DFT results

Na₃SmBr₆(112̄0) slab [#148], slab thickness = 3.7 Å by MS-B86bl → largest local magnetic moment (spin contribution) 5.097 Bohr magnetons
BaMo₃Te₃ [#176] by optB88-vdW → D(E) averaged from about 0.4 eV below to about 0.4 eV above EF 0.636 states/eV per atom
Ru₂Si [#62], point defect Fe_Ru (site 2 of 2), substitution level 1/16 by PBEsol+DMFT → largest lasting magnetic moment of any d shell in the paramagnetic regime 0.914 Bohr magnetons, max. instantaneous d moment 1.966 Bohr magnetons
Cu₃In₇ [#229], point defect V_Cu×, supercell size: 40 atoms by PBEsol → D(E) averaged from about 0.4 eV below to about 0.4 eV above EF 0.391 states/eV per atom
CaMn₂SnO₆ [#146], point defect Cd_Mn (site 2 of 2), substitution level 1/8 by LDA (remark: doubtful: it includes the strain energy of another functional's geometry) → energy of substitution 1.04 eV
NaHf₂ZrO₆ [#8] by SevenNet-0 (machine-learned potential) → compression modulus 77 GPa
Y₂Sc₅N₇ [#71], point defect Pb_Y, substitution level 1/4 by PBEsol → D(E) averaged from about 0.4 eV below to about 0.4 eV above EF 0.141 states/eV per atom
YCoSi [#129] by PET-OMat-S (machine-learned potential) → lowest Γ-point phonon frequency excluding acoustic modes (imaginary reported as negative) 135.2 cm⁻¹
RhSnPb [Ima2] by HSE06 → D(E) averaged from about 0.4 eV below to about 0.4 eV above EF 0.380 states/eV per atom, E_mix (ref. RhSn₂ and RhPb₂, both I4/mcm) 21.03 meV atom⁻¹
Nb3S [C2], N substituting for S, 1 in 8 by r2SCAN → D(E) averaged from about 0.4 eV below to about 0.4 eV above EF 0.593 states/eV per atom
NbMo7 [P4/mmm], Ta substituting for Nb, 1 in 4 by MACE-MPA-0 (machine-learned potential) → energy of substitution -0.13 eV
BiAlO₃(001) slab [#54], slab thickness = 14.7 Å by HSE06 → computed band gap Eg 2.97 eV
AgCu₂VSe₄ [#111], point defect Ag_V×, supercell size: 32 atoms by MS1 (remark: doubtful: the moment doesn't fit the electron count, so bands are partly filled on this k-mesh) → net spin magnetic moment per cell 3.196 Bohr magnetons, largest local magnetic moment (spin contribution) 0.290 Bohr magnetons
Mg₇In₄Sn [#164] by HSE06 → D(E) averaged from about 0.4 eV below to about 0.4 eV above EF 0.295 states/eV per atom
CuMn₂InSe₄ [#121] by LDA → largest local magnetic moment (spin contribution) 4.383 Bohr magnetons
ordered K₀.₅Rb₀.₅UO₃ [#225] by mTASK → total magnetic moment per atom 0.20 μB/atom